First-principles data

compound, space group, theory, result
Sc₃BTe, "Pm3̄m, cubic", DFT (PBE), density 4.51 g/cm³; energy above competing phases 163 meV/atom; cohesive energy 4.79 eV/atom; states at Fermi level 0.72 per eV per atom
Heusler Co₂TiGa, -, r2SCAN meta-GGA, density 7.94 g/cm³; cohesive energy 4.75 eV/atom; states at Fermi level 0.257 per eV per atom